DFT results

Q: What does HSE06-D3(BJ)//r2SCAN+rVV10 give for the reaction O-GaMe2* + tBuOH → O-GaMe(OtBu)* + CH4 (co-reactant's ligand exchange; following O-H* + GaMe3 → O-GaMe2* + CH4; the grafted Ga is bonded to one O and one OH of the surface) on (101) face of α-cristobalite (SiO₂) bearing 4.9 single silanols (≡Si–OH) per square nanometre (1.63 nm² cell)?
A: The calculated energy gap of the unreacted thin slab including surface states is 6.05 eV, the E_HOMO (slab, vs. vacuum, before reaction) is -7.37 eV, the position of the initial slab's lowest empty electronic state relative to E_vac is -1.32 eV, the calculated thin-slab band gap with surface states for the activated complex is 6.74 eV, the calculated band gap of the thin slab after the reaction step (surface states included, any gas-phase product removed) is 6.92 eV and the highest occupied orbital energy E_HOMO of the reacted slab (vacuum level at zero, any gaseous product desorbed) is -7.93 eV.

Task: estimate the HSE06-D3(BJ)//r2SCAN+rVV10 result for the reaction Ga(CH3)2* + H* → GaCH3* + CH4(g) (elimination from an adsorbed fragment; the group's CH3 leaves with the other site's H, and its Ga atom bonds to that site) at the two atoms of one dimer (Si-Ga(CH3)2 and Si-H) on 2×1-reconstructed Si(001) with all other surface sites terminated by H (2.36 nm² cell) (remark: its k-points omit Γ, so the gap may be too wide).
Answer: calculated energy gap of the unreacted thin slab including surface states 2.40 eV, E_HOMO (slab, vs. vacuum, before reaction) -5.49 eV, position of the initial slab's lowest empty electronic state relative to E_vac -3.08 eV, calculated thin-slab band gap with surface states for the activated complex 2.23 eV, calculated band gap of the thin slab after the reaction step (surface states included, any gas-phase product removed) 2.09 eV and highest occupied orbital energy E_HOMO of the reacted slab (vacuum level at zero, any gaseous product desorbed) -5.24 eV